First-principles data

O in place of As at the interface of In0.25Ga0.75As on GaAs(001), 0.78×10¹⁴ per cm² by r2SCAN -> segregation energy E$_{seg}$ from the GaAs interior -0.43 eV, segregation energy E$_{seg}$ from the In$_{0.25}$Ga$_{0.75}$As interior 0.07 eV
magnesium impurity on the gallium site at the ErAs(001)-on-GaAs(001) interface, arsenic-terminated, 0.78 x 10^14 cm^-2 by r2SCAN (remark: an idealized interface; this method failed its lab check on Si and Ge) -> segregation energy E$_{seg}$ from the GaAs interior -0.18 eV
Ti$_{5}$Si$_{3}$(0001)/Si(111) contact with Bi dopant atoms on interfacial Si sites, 1.95 x 10^14 cm^-2 by r2SCAN (remark: a nearly equal site gives another shift; the contact is strongly strained; the reference site may not be converged; an idealized interface; this method failed its lab check) -> impurity energy at the interface relative to the Si interior -1.24 eV, segregation energy E$_{seg}$ from the Ti$_{5}$Si$_{3}$ interior -1.07 eV, impurity energy in bulk Ti$_{5}$Si$_{3}$ relative to bulk silicon -0.17 eV
As in place of Ge or Si at the interface of Si0.5Ge0.5 on Si(110), 0.6×10¹⁴ per cm² by r2SCAN (remark: the alloy is an ordered stand-in) -> impurity energy at the interface relative to the Si interior -0.01 eV, segregation energy E$_{seg}$ from the Si$_{0.5}$Ge$_{0.5}$ interior 0.03 eV
interstitial hydrogen impurity at the interface between Au(001) and β-Ga$_{2}$O$_{3}$(100), 0.71 x 10^14 cm^-2 by r2SCAN (remark: an idealized interface; this method failed its lab check on Si and Ge) -> interface segregation energy, referenced to the dopant in bulk β-Ga$_{2}$O$_{3}$ -0.74 eV, impurity energy at the interface relative to the Au interior -0.62 eV, Δφ$_{Bn}$, doped minus clean interface 0.04 eV
MoSi$_{2}$(110)/Si(111) contact with N dopant atoms on interfacial Si sites, 1.95 x 10^14 cm^-2 by r2SCAN (remark: another sort of site lies lower; the contact is strongly strained; an idealized interface; this method failed its lab check) -> impurity energy at the interface relative to the Si interior -1.59 eV, segregation energy E$_{seg}$ from the MoSi$_{2}$ interior -3.32 eV, impurity energy in bulk MoSi$_{2}$ relative to bulk silicon 1.73 eV
Sc$_{3}$Si$_{5}$(11$\bar{2}$0)/Si(001) contact with P dopant atoms on interfacial Si sites, 1.12 x 10^14 cm^-2 by r2SCAN (remark: an idealized interface; this method failed its lab check) -> impurity energy at the interface relative to the Si interior -1.21 eV, segregation energy E$_{seg}$ from the Sc$_{3}$Si$_{5}$ interior -0.48 eV, impurity energy in bulk Sc$_{3}$Si$_{5}$ relative to bulk silicon -0.72 eV, Δφ$_{Bn}$, doped minus clean interface 0.06 eV
Li_i at the Si/Si$_{0.75}$Ge$_{0.25}$(001) heterointerface, 1.66 x 10^14 cm^-2 by HSE06 (remark: the alloy is an ordered stand-in) -> segregation energy E$_{seg}$ from the Si$_{0.75}$Ge$_{0.25}$ interior 0.01 eV, impurity energy at the interface relative to the Si interior -0.06 eV, partition energy ΔE (in Si − in Si$_{0.75}$Ge$_{0.25}$) 0.06 eV
In in place of Si at the interface of Ag(111) on Si(111), 0.65×10¹⁴ per cm² by r2SCAN (remark: another sort of site lies lower; an idealized interface; this method failed its lab check) -> impurity energy at the interface relative to the Si interior -0.82 eV, Δφ$_{Bn}$, doped minus clean interface -0.01 eV
TiN(111)//GaN(10$\bar{1}$0) interface, O on N site, 0.76 x 10^14 cm^-2 by r2SCAN (remark: the contact is strongly strained; the reference site may not be converged; an idealized interface; this method failed its lab check on Si and Ge) -> segregation energy E$_{seg}$ from the GaN interior -2.30 eV, segregation energy E$_{seg}$ from the TiN interior -1.79 eV
H as an interstitial at the interface of NiSi0.5Ge0.5(010) on Si0.5Ge0.5(001), 1.62×10¹⁴ per cm² by HSE06 (remark: another sort of site lies lower; a nearly equal site gives another shift; an idealized interface; the same calculation in r2SCAN failed its lab check) -> segregation energy E$_{seg}$ from the Si$_{0.5}$Ge$_{0.5}$ interior -1.27 eV, segregation energy E$_{seg}$ from the NiSi$_{0.5}$Ge$_{0.5}$ interior -0.41 eV, partitioning energy (bulk NiSi$_{0.5}$Ge$_{0.5}$ minus bulk Si$_{0.5}$Ge$_{0.5}$) -0.86 eV, Δφ$_{Bn}$, doped minus clean interface 0.04 eV
B in place of Si at the interface of Pt2Si(001) on Si(001), 1.69×10¹⁴ per cm² by r2SCAN (remark: the contact is strongly strained; the reference site may not be converged; an idealized interface; this method failed its lab check) -> impurity energy at the interface relative to the Si interior -0.42 eV, segregation energy E$_{seg}$ from the Pt$_{2}$Si interior -1.27 eV, impurity energy in bulk Pt$_{2}$Si relative to bulk silicon 0.85 eV
O as an interstitial at the interface of TiSi(111) on Si(001), 0.56×10¹⁴ per cm² by r2SCAN (remark: another sort of site lies lower; an idealized interface; this method failed its lab check) -> impurity energy at the interface relative to the Si interior -0.78 eV, segregation energy E$_{seg}$ from the TiSi interior -1.96 eV, Δφ$_{Bn}$, doped minus clean interface 0.01 eV
Sb in place of As at the interface of Pt(001) on GaAs(001), 1.56×10¹⁴ per cm² by HSE06 (remark: an idealized interface; the same calculation in r2SCAN failed its lab check on Si and Ge) -> segregation energy E$_{seg}$ from the GaAs interior -0.36 eV
Au/InP junction, Au(001) on InP(001), with C_P at the interface, 1.43 x 10^14 cm^-2 by r2SCAN (remark: the reference site may not be converged; a lone dopant may differ; an idealized interface; this method failed its lab check on Si and Ge) -> segregation energy E$_{seg}$ from the InP interior -0.61 eV
Cl interstitial at the Ti(0001)/4H-SiC(0001) interface, 3.05 x 10^14 cm^-2 by HSE06 (remark: the contact is strongly strained; a lone dopant may differ; an idealized interface; the same calculation in r2SCAN failed its lab check on Si and Ge) -> dopant segregation energy, 4H-SiC bulk to interface -10.16 eV, impurity energy at the interface relative to the Ti interior -0.25 eV, partitioning energy of the impurity in titanium relative to the interior of 4H-SiC -9.91 eV
AlN/GaN(0001) heterojunction with an interfacial Cl interstitial, 2.85 x 10^14 cm^-2 by HSE06 -> segregation energy E$_{seg}$ from the GaN interior -0.21 eV, segregation energy E$_{seg}$ from the AlN interior -0.39 eV, partitioning energy (bulk AlN minus bulk GaN) 0.18 eV
H interstitial at the interface between TiN(111) and 4H-SiC(0001), 3.05 x 10^14 cm^-2 by HSE06 (remark: the contact is strongly strained; an idealized interface; the same calculation in r2SCAN failed its lab check on Si and Ge) -> dopant segregation energy, 4H-SiC bulk to interface -2.03 eV, segregation energy E$_{seg}$ from the TiN interior -1.04 eV, impurity energy difference between bulk TiN and bulk 4H-SiC, E(TiN) − E(4H-SiC) -0.99 eV
Sn impurity on the Ga site at the Pt(311)/GaN(10$\bar{1}$0) interface, 0.67 x 10^14 cm^-2 by r2SCAN (remark: the reference site may not be converged; an idealized interface; this method failed its lab check on Si and Ge) -> segregation energy E$_{seg}$ from the GaN interior -1.50 eV
interstitial F at the Si$_{0.75}$Ge$_{0.25}$/Si(001) interface, 0.84 x 10^14 cm^-2 by r2SCAN (remark: the alloy is an ordered stand-in) -> impurity energy at the interface relative to the Si interior -0.03 eV, segregation energy E$_{seg}$ from the Si$_{0.75}$Ge$_{0.25}$ interior 0.01 eV
PdGe(001)/Ge(111) contact with Se dopant atoms on interfacial Ge sites, 1.2 x 10^14 cm^-2 by r2SCAN (remark: the reference site may not be converged; an idealized interface; this method failed its lab check) -> impurity energy at the interface relative to the Ge interior -2.40 eV, segregation energy E$_{seg}$ from the PdGe interior -1.36 eV, impurity energy in bulk PdGe relative to bulk germanium -1.05 eV
interfacial B impurity on an silicon lattice site, TiC(111) on 4H-SiC(000$\bar{1}$), 0.76 x 10^14 cm^-2 by r2SCAN (remark: the reference site may not be converged; an idealized interface; this method failed its lab check on Si and Ge) -> dopant segregation energy, 4H-SiC bulk to interface -0.90 eV
Ga-for-Si substitution at the C49-TiSi$_{2}$(010)//Si(001) interface, 1.69 x 10^14 cm^-2 by r2SCAN (remark: a nearly equal site gives another shift; the contact is strongly strained; an idealized interface; this method failed its lab check) -> impurity energy at the interface relative to the Si interior -0.94 eV, impurity segregation energy at the interface with respect to the C49-TiSi$_{2}$ bulk -0.36 eV, ΔE$_{part}$ = E(in C49-TiSi$_{2}$) − E(in Si) -0.58 eV
As_Si at the C54-TiSi$_{2}$(111)/Si(001) interface, 1.12 x 10^14 cm^-2 by r2SCAN (remark: an idealized interface; this method failed its lab check) -> impurity energy at the interface relative to the Si interior -0.85 eV, E$_{interface}$ − E$_{bulk}$(C54-TiSi$_{2}$) of the dopant -0.35 eV, dopant redistribution energy from Si bulk into C54-TiSi$_{2}$ bulk -0.50 eV, Δφ$_{Bn}$, doped minus clean interface 0.01 eV
Ge/Si(001) heterojunction with F incorporated interstitially at the interface, 1.69 x 10^14 cm^-2 by HSE06 -> impurity energy at the interface relative to the Si interior -0.08 eV, impurity energy at the interface relative to the Ge interior -0.09 eV, E(impurity in Ge) − E(impurity in Si) 0.01 eV
aluminum sitting on gallium or indium sites where the In$_{0.5}$Ga$_{0.5}$P layer meets the underlying GaAs(001), 1.56 x 10^14 cm^-2 by HSE06 -> segregation energy E$_{seg}$ from the GaAs interior -0.10 eV, segregation energy E$_{seg}$ from the In$_{0.5}$Ga$_{0.5}$P interior 0.07 eV, partitioning energy (bulk In$_{0.5}$Ga$_{0.5}$P minus bulk GaAs) -0.17 eV, change in the band discontinuities ΔE$_{v}$ and ΔE$_{c}$ (In$_{0.5}$Ga$_{0.5}$P minus GaAs) -0.01 eV
Ru impurity at the Ni site of the NiSi(100)/Si(111) heterointerface, 1.3 x 10^14 cm^-2 by r2SCAN (remark: the contact is strongly strained; an idealized interface; this method failed its lab check) -> segregation energy E$_{seg}$ from the NiSi interior -0.42 eV
NiGe(101)/Ge(111) contact with Sn dopant atoms on interfacial Ge sites, 1.79 x 10^14 cm^-2 by HSE06 (remark: an idealized interface; the same calculation in r2SCAN failed its lab check) -> impurity energy at the interface relative to the Ge interior -0.54 eV, segregation energy E$_{seg}$ from the NiGe interior -0.47 eV, impurity energy in bulk NiGe relative to bulk germanium -0.07 eV
H as an interstitial at the interface of TiSi(001) on Si(111), 1.95×10¹⁴ per cm² by r2SCAN (remark: the contact is strongly strained; an idealized interface; this method failed its lab check) -> impurity energy at the interface relative to the Si interior -1.36 eV, segregation energy E$_{seg}$ from the TiSi interior 0.01 eV, impurity energy in bulk TiSi relative to bulk silicon -1.37 eV
F_i at the TiSi(001)/Si(111) interface, 0.49 x 10^14 cm^-2 by r2SCAN (remark: another sort of site lies lower; the contact is strongly strained; an idealized interface; this method failed its lab check) -> impurity energy at the interface relative to the Si interior -0.90 eV, segregation energy E$_{seg}$ from the TiSi interior -1.07 eV
Be impurity on the Ga site at the Pt(001)/GaN(0001) interface, 1.42 x 10^14 cm^-2 by HSE06 (remark: the reference site may not be converged; a lone dopant may differ; an idealized interface; the same calculation in r2SCAN failed its lab check on Si and Ge) -> segregation energy E$_{seg}$ from the GaN interior -0.87 eV
TiSi(111)/Si(001) contact with S dopant atoms on interfacial Si sites, 1.12 x 10^14 cm^-2 by HSE06 (remark: a lone dopant may differ; an idealized interface; the same calculation in r2SCAN failed its lab check) -> segregation energy E$_{seg}$ from the TiSi interior -1.17 eV, Δφ$_{Bn}$, doped minus clean interface -0.05 eV